Calculated properties

According to LDA + Kubo-Greenwood on PBEsol geometries, randomly placed F atoms on Ir sites in Ir in Fm-3m (12.0 per 100 lattice sites, atoms at rest, averaged over directions) (remark: the lattice partly rebuilt itself on relaxing) has a ρ_res of 54.3 micro-ohm cm and a ρ_res/c (c = defect concentration) of 4.5 μΩ cm per % of sites.

According to r2SCAN + Kubo-Greenwood on PBEsol geometries, Br randomly substituted for Mo in Mo in No. 229 (concentration of 6.0 per 100 host sites, no thermal vibrations, isotropic average) has a ρ_res of 51.9 micro-ohm cm and a ρ_res/c (c = defect concentration) of 8.7 μΩ cm per % of sites.

At the r2SCAN + Kubo-Greenwood on PBEsol geometries level, Hf randomly substituted for W in W in No. 229 (concentration of 12.0 per 100 host sites, no thermal vibrations, isotropic average) (remark: spin-orbit coupling, which is left out, would probably raise it) shows a ρ_res of 18.3 micro-ohm cm and a ρ_res/c (c = defect concentration) of 1.5 μΩ cm per % of sites.

According to LDA + Kubo-Greenwood on PBEsol geometries, Br randomly substituted for Rh in Rh in No. 225 (concentration of 2.9 per 100 host sites, no thermal vibrations, isotropic average) has a ρ_res of 12.0 micro-ohm cm and a ρ_res/c (c = defect concentration) of 4.2 μΩ cm per % of sites.

According to PBEsol + Kubo-Greenwood, Rh randomly substituted for Ru in Ru in No. 194 (concentration of 25.0 per 100 host sites, no thermal vibrations, isotropic average) has a ρ_res of 10.5 micro-ohm cm and a ρ_res/c (c = defect concentration) of 0.42 μΩ cm per % of sites.

According to r2SCAN + Kubo-Greenwood on PBEsol geometries, randomly placed Si atoms on Al sites in NiAl in Pm-3m (6.1 per 100 lattice sites, or 12% of the Al sites, atoms at rest, averaged over directions) has a ρ_res of 3.7 micro-ohm cm and a ρ_res/c (c = defect concentration) of 0.60 μΩ cm per % of sites.

According to r2SCAN + Kubo-Greenwood on PBEsol geometries, randomly placed Mg atoms on Si sites in NiSi in Pnma (12.0 per 100 lattice sites, or 24% of the Si sites, atoms at rest, averaged over directions) (remark: a cell changed shape, which a film might not allow) has a ρ_res of 110 micro-ohm cm and a ρ_res/c (c = defect concentration) of 9.2 μΩ cm per % of sites.

At the r2SCAN + Kubo-Greenwood on PBEsol geometries level, amorphous Ru45W30C25 (melt-quenched, atoms at rest) (remark: this method missed its lab check on glasses; some light atoms bonded to each other; a learned potential made the glass) shows a residual dc resistivity of 146 micro-ohm cm.

At the PBEsol + Kubo-Greenwood level, Pd randomly substituted for Cu in Cu in No. 225 (concentration of 25.0 per 100 host sites, no thermal vibrations, isotropic average) shows a ρ_res of 12.9 micro-ohm cm and a ρ_res/c (c = defect concentration) of 0.52 μΩ cm per % of sites.